Computed values

According to r²SCAN, orthorhombic CaIrAl₂ (Cmcm) has a bulk resistivity times mean free path along the axis where the product is largest of 54.0 ×10⁻¹⁶ Ω m².
At the r²SCAN level, triclinic ScTi₉N₉ (P1̄) shows a bulk resistivity times mean free path along the axis where the product is largest of 21.2 ×10⁻¹⁶ Ω m².
According to r²SCAN, LaNiGa (C2/m) has a bulk resistivity times mean free path along the axis where the product is largest of 27.3 ×10⁻¹⁶ Ω m².
According to r²SCAN, monoclinic Ca₂ZnPtO₆ (P2₁/c) has a bulk resistivity times mean free path along the axis where the product is largest of 51.1 ×10⁻¹⁶ Ω m² and a degree of transport spin polarisation of -97 %.